First-principles data

PbZn4S2Se3 (space group R3m)
functional: HSE06
remark: without LO-TO splitting
highest zone-center phonon frequency: 328 cm-1

rhombohedral ScCd3AlO6 (space group R3m)
functional: evGW0@PBEsol
calculated smallest direct gap: 1.934 eV

NbW4TiC6 (space group P-6m2)
functional: r2SCAN
volume: 10.6 Å³/atom

tetragonal TiCoIrSn (space group I-4m2)
functional: HISS
lowest optical phonon at the zone centre (negative if imaginary): 147.0 cm⁻¹

cubic lithium rubidium sulfate (space group F-43m)
functional: PBEsol
remark: doubtful
hole mass (harmonic mean over directions): 2.612 m_e

NbW3RuC5 (space group P3m1)
functional: HISS
calculated band gap: 0.00 eV

W2Cr3Mo (space group Amm2)
functional: RPA@r2SCAN
formation energy: 0.07 eV/atom

hexagonal NbIrP (space group P-62m)
functional: PET-MAD-S 1.6 (machine-learned potential)
formation energy: -0.85 eV/atom

trigonal Hf2PtS4Se2 (space group P3m1)
functional: optB88-vdW
calculated smallest direct gap: 1.136 eV

tetragonal CoPd8 (space group I4/mmm)
functional: PBEsol
density: 11.82 g/cm³
mean distance to the nearest neighbour: 2.679 Å
lattice constant a: 8.172 Å
lattice constant c: 3.830 Å
mean distance from the Pd site to its 12 nearest neighbours: 2.723 Å

HfZrS2Te2 (space group Cm), -1% biaxial strain in the (100) plane
functional: r2SCAN+D3(BJ)
density of states within about 0.2 eV of the Fermi level: 0.089 states/eV per atom
energy relative to the unstrained cell: 1.995 meV/atom
mean in-plane stress, positive in tension: -1.133 GPa

Zn3Al (space group P-6m2)
functional: HSE06
remark: doubtful
mean Fermi velocity: 11.21 10⁵ m/s